{"compound": "HfCo5", "space_group": "Cmmm", "method": "r2SCAN+rVV10", "density of states within about 0.2 eV of the Fermi level [states/eV per atom]": 0.629, "spin polarisation near the Fermi level [%]": -56.91, "largest spin moment on one atom [μB]": 1.782}